First-principles data

* the gas-phase reaction HfCl2(OiPr)2 → HfCl2(OiPr) + OiPr: a collision-limit estimate on CCSD(T)//PBE0-D3(BJ) (remark: not checked against measurements) upper bound on log10(k∞/s⁻¹) at 200 °C -38.6, upper bound on log10(k∞/s⁻¹) at 300 °C -28.4, upper bound on log10(k∞/s⁻¹) at 400 °C -21.2
* gas-phase reaction Sc(OiPr)3 → Sc(OiPr)2 + OiPr: a collision-limit estimate on PBE0-D3(BJ) (remark: not checked against measurements) upper bound on log10(k∞/s⁻¹) at 200 °C -31.9, upper bound on log10(k∞/s⁻¹) at 300 °C -23.0, upper bound on log10(k∞/s⁻¹) at 400 °C -16.8
* gas-phase reaction Hf(NHMe)(NMe2)3 → Hf(NMe2)3 + NHMe: a collision-limit estimate on r²SCAN-D4//PBE0-D3(BJ) (remark: not checked against measurements) upper bound on log10(k∞/s⁻¹) at 200 °C -23.9, upper bound on log10(k∞/s⁻¹) at 300 °C -16.4, upper bound on log10(k∞/s⁻¹) at 400 °C -11.2
* the gas-phase reaction [LaCl3]2 → 2 LaCl3: a collision-limit estimate on PBE0-D3(BJ) (remark: not checked against measurements) upper bound on log10(k∞/s⁻¹) at 200 °C -1.8, upper bound on log10(k∞/s⁻¹) at 300 °C 1.9, upper bound on log10(k∞/s⁻¹) at 400 °C 4.5
* gas-phase reaction YMeCl2 → YCl2 + Me: a collision-limit estimate on ωB97M(2)//PBE0-D3(BJ) (remark: not checked against measurements) upper bound on log10(k∞/s⁻¹) at 200 °C -13.3, upper bound on log10(k∞/s⁻¹) at 300 °C -8.0, upper bound on log10(k∞/s⁻¹) at 400 °C -4.2
* gas-phase reaction BiH2(NH2) → BiH2 + NH2: a collision-limit estimate on CCSD(T)//PBE0-D3(BJ) (remark: not checked against measurements) upper bound on log10(k∞/s⁻¹) at 200 °C -6.1, upper bound on log10(k∞/s⁻¹) at 300 °C -2.0, upper bound on log10(k∞/s⁻¹) at 400 °C 0.8
* gas-phase reaction SbMe2(NEtMe) → SbMe2 + NEtMe: a collision-limit estimate on ωB97M(2)//PBE0-D3(BJ) (remark: not checked against measurements) upper bound on log10(k∞/s⁻¹) at 200 °C -5.5, upper bound on log10(k∞/s⁻¹) at 300 °C -1.1, upper bound on log10(k∞/s⁻¹) at 400 °C 1.9
* the gas-phase reaction GeCl3 → GeCl2 + Cl: a collision-limit estimate on r²SCAN-D4//PBE0-D3(BJ) (remark: not checked against measurements) upper bound on log10(k∞/s⁻¹) at 200 °C -6.6, upper bound on log10(k∞/s⁻¹) at 300 °C -2.6, upper bound on log10(k∞/s⁻¹) at 400 °C 0.2
* gas-phase reaction [InF]2 → 2 InF: a collision-limit estimate on ωB97M(2)//PBE0-D3(BJ) (remark: not checked against measurements) upper bound on log10(k∞/s⁻¹) at 200 °C 1.7, upper bound on log10(k∞/s⁻¹) at 300 °C 4.2, upper bound on log10(k∞/s⁻¹) at 400 °C 6.0
* gas-phase reaction GeMe2(OH)2 → GeMe(OH)2 + Me: a collision-limit estimate on CCSD(T)//PBE0-D3(BJ) (remark: not checked against measurements) upper bound on log10(k∞/s⁻¹) at 200 °C -18.9, upper bound on log10(k∞/s⁻¹) at 300 °C -12.3, upper bound on log10(k∞/s⁻¹) at 400 °C -7.7
* gas-phase reaction GeF2 → GeF + F: a collision-limit estimate on PBE0-D3(BJ) (remark: not checked against measurements) upper bound on log10(k∞/s⁻¹) at 200 °C -42.8, upper bound on log10(k∞/s⁻¹) at 300 °C -32.5, upper bound on log10(k∞/s⁻¹) at 400 °C -25.2
* gas-phase reaction SbCl3(PMe3) → SbCl3 + PMe3: a collision-limit estimate on ωB97M(2)//PBE0-D3(BJ) (remark: not checked against measurements; at the collision or kT/h limit) upper bound on log10(k∞/s⁻¹) at 300 °C 13.1, upper bound on log10(k∞/s⁻¹) at 400 °C 13.1
* gas-phase reaction Sn(thd)2 → Sn(thd) + thd, thd: 2,2,6,6-tetramethyl-3,5-heptanedionato: a collision-limit estimate on PBE0-D3(BJ) (remark: not checked against measurements) upper bound on log10(k∞/s⁻¹) at 200 °C -17.5, upper bound on log10(k∞/s⁻¹) at 300 °C -10.6, upper bound on log10(k∞/s⁻¹) at 400 °C -5.8
* gas-phase reaction TaEtCl4 → TaEtCl3 + Cl: a collision-limit estimate on PBE0-D3(BJ) (remark: not checked against measurements) upper bound on log10(k∞/s⁻¹) at 200 °C -23.8, upper bound on log10(k∞/s⁻¹) at 300 °C -16.6, upper bound on log10(k∞/s⁻¹) at 400 °C -11.6
* gas-phase reaction InH2(NHtBu) → InH2 + NHtBu: a collision-limit estimate on CCSD(T)//PBE0-D3(BJ) (remark: not checked against measurements) upper bound on log10(k∞/s⁻¹) at 200 °C -14.7, upper bound on log10(k∞/s⁻¹) at 300 °C -8.9, upper bound on log10(k∞/s⁻¹) at 400 °C -4.8
* the gas-phase reaction [AgEt]2 → 2 AgEt: a collision-limit estimate on PBE0-D3(BJ) (remark: not checked against measurements) upper bound on log10(k∞/s⁻¹) at 200 °C 9.5, upper bound on log10(k∞/s⁻¹) at 300 °C 10.9, upper bound on log10(k∞/s⁻¹) at 400 °C 11.9
* gas-phase reaction [AlH2I]2 → 2 AlH2I: a collision-limit estimate on ωB97M(2)//PBE0-D3(BJ) (remark: not checked against measurements) upper bound on log10(k∞/s⁻¹) at 200 °C 5.0, upper bound on log10(k∞/s⁻¹) at 300 °C 7.4, upper bound on log10(k∞/s⁻¹) at 400 °C 9.1
* the gas-phase reaction SiMe2(OH)2 → SiMe(OH)2 + Me: a collision-limit estimate on ωB97M-V//PBE0-D3(BJ) (remark: not checked against measurements) upper bound on log10(k∞/s⁻¹) at 200 °C -25.8, upper bound on log10(k∞/s⁻¹) at 300 °C -18.0, upper bound on log10(k∞/s⁻¹) at 400 °C -12.5
* gas-phase reaction Bi(NEtMe)3 → Bi(NEtMe)2 + NEtMe: a collision-limit estimate on r²SCAN-D4//PBE0-D3(BJ) (remark: not checked against measurements) upper bound on log10(k∞/s⁻¹) at 200 °C 2.2, upper bound on log10(k∞/s⁻¹) at 300 °C 5.4, upper bound on log10(k∞/s⁻¹) at 400 °C 7.6
* gas-phase reaction ReCp(CO)2(SMe2) → ReCp(CO)2 + Me2S: a collision-limit estimate on PBE0-D3(BJ) (remark: not checked against measurements) upper bound on log10(k∞/s⁻¹) at 200 °C -4.2, upper bound on log10(k∞/s⁻¹) at 300 °C -0.2, upper bound on log10(k∞/s⁻¹) at 400 °C 2.6
* gas-phase reaction Te(vinyl)2 → Te(vinyl) + vinyl: a collision-limit estimate on ωB97M(2)//PBE0-D3(BJ) (remark: not checked against measurements) upper bound on log10(k∞/s⁻¹) at 200 °C -10.2, upper bound on log10(k∞/s⁻¹) at 300 °C -5.2, upper bound on log10(k∞/s⁻¹) at 400 °C -1.6
* gas-phase reaction SnH2(OMe2) → SnH2 + Me2O: a collision-limit estimate on r²SCAN-D4//PBE0-D3(BJ) (remark: not checked against measurements) upper bound on log10(k∞/s⁻¹) at 200 °C 9.1, upper bound on log10(k∞/s⁻¹) at 300 °C 10.4, upper bound on log10(k∞/s⁻¹) at 400 °C 11.3
* gas-phase reaction SnMe3(nBu) → SnMe3 + nBu: a collision-limit estimate on PBE0-D3(BJ) (remark: not checked against measurements) upper bound on log10(k∞/s⁻¹) at 200 °C -9.6, upper bound on log10(k∞/s⁻¹) at 300 °C -4.5, upper bound on log10(k∞/s⁻¹) at 400 °C -0.8
* gas-phase reaction Bi(SiH3)Cl2 → BiCl2 + SiH3: a collision-limit estimate on PBE0-D3(BJ) (remark: not checked against measurements) upper bound on log10(k∞/s⁻¹) at 200 °C -3.8, upper bound on log10(k∞/s⁻¹) at 300 °C 0.0, upper bound on log10(k∞/s⁻¹) at 400 °C 2.6